| Compound | Case | Functional | Remark | Shortest interfacial S-Nb bond, adsorbate S to substrate Nb [Å] |
|---|---|---|---|---|
| ethanethiol on the clean Nb(110) surface | molecular adsorption, coverage 0.81 nm⁻² | rev-vdW-DF2 | at best metastable, as a reacted form is lower in r2SCAN+rVV10 | 2.52 |